{"compound": "copper adatom on the (111) face of fcc copper", "system": "ideal bulk termination", "method": "DFT (r2SCAN)", "remark": "not checked against measurements", "Vineyard attempt frequency [THz]": 1.6, "magnitude of the saddle's imaginary frequency [THz]": 1.2}
{"compound": "the Ir adatom on fcc Ir(331)", "system": "ideal cut", "method": "DFT (r2SCAN)", "remark": "not checked against measurements; may include the magnetism of the slab's underside; uses lower magnetic states in which it wasn't relaxed", "Vineyard attempt frequency (along [-110]) [THz]": 1.0, "magnitude of the saddle's imaginary frequency (along [-110]) [THz]": 2.0}
{"compound": "Si vacancy on the Pd/Si-terminated (0001) surface of Fe₂P-type Pd₂Si", "system": "lowest-energy termination, no surface reconstruction", "method": "DFT (r2SCAN)", "remark": "not checked against measurements; the vibrations may not be converged with the k-points; the crystal distorts easily, so it may depend on the cell; may be far off, as the crystal is nearly unstable", "Vineyard attempt frequency [THz]": 36}
{"compound": "Rh vacancy on Si-terminated B20 RhSi(110)", "system": "lowest-energy termination, no surface reconstruction", "method": "DFT (r2SCAN)", "remark": "not checked against measurements; a lower path may exist", "Vineyard attempt frequency (across [001]) [THz]": 140, "magnitude of the saddle's imaginary frequency (across [001]) [THz]": 2.5}
{"compound": "Ti vacancy on Si-terminated C49 TiSi2(021)", "system": "ideal bulk termination", "method": "DFT (r2SCAN)", "remark": "not checked against measurements; its lowest form is Si vacancy plus Ti vacancy plus Si adatom; a lower path may exist; another, rearranged cut of this plane is lower; this ideal face wouldn't be stable in equilibrium; an unusually large prefactor, for which the harmonic approximation is untested", "Vineyard attempt frequency (along [100]) [THz]": 2400}
{"compound": "AlOs", "space_group": "Pm-3m, No. 221", "system": "osmium–aluminum divacancy", "method": "DFT (r2SCAN)", "remark": "not checked against measurements; its lowest form is 2 × Os vacancy plus Os on Al's site; a lower path may exist; uses lower magnetic states in which it wasn't relaxed; an unusually large prefactor, for which the harmonic approximation is untested", "Vineyard attempt frequency [THz]": 4500}
{"compound": "Zr vacancy on Al-terminated L12 Al3Zr(110)", "system": "lowest-energy termination, no surface reconstruction", "method": "DFT (r2SCAN)", "remark": "not checked against measurements; a lower path may exist", "Vineyard attempt frequency (along [001]) [THz]": 180, "magnitude of the saddle's imaginary frequency (along [001]) [THz]": 2.4}
{"compound": "Lu adatom on Al-terminated L12 Al3Lu(110)", "system": "lowest-energy termination, no surface reconstruction", "method": "DFT (r2SCAN)", "remark": "not checked against measurements; its lowest form is Lu on Al's site plus Al adatom; a lower path may exist; uses lower magnetic states in which it wasn't relaxed; this ideal face wouldn't be stable in equilibrium", "Vineyard attempt frequency (along [001]) [THz]": 17, "magnitude of the saddle's imaginary frequency (along [001]) [THz]": 1.8}
{"compound": "Al surface vacancy on C15 Al₂Lu(111) (Al-terminated)", "system": "lowest-energy termination, no surface reconstruction", "method": "DFT (r2SCAN)", "remark": "not checked against measurements", "Vineyard attempt frequency [THz]": 26, "magnitude of the saddle's imaginary frequency [THz]": 3.7}